According to r²SCAN, Co₆Ge₂B(011) surface [Amm2, orthorhombic] (terminated by Co over Ge) has a directionally averaged tensile surface stress of 2.8 N/m.

At the r²SCAN level, PtBiTeO₆(10-10) surface [P-31c, trigonal] (terminated by Te (out of PtTe) over half a layer of O, half a layer of O, Pt (out of PtTe) and Bi₂O₄) shows a workfunction of 5.0 eV.

According to HSE, F on O's site next to a vacancy of Zr in monoclinic ZrO2 [P21/c] (remark: the host may rearrange around F_O–v_Zr(0); F_O–v_Zr can rearrange into a lower defect) has a total magnetic moment in charge state 0 of 1 μ_B.

According to HSE, MgV2Br6 [C2/m] has a computed E_g (monolayer) of 4.24 eV.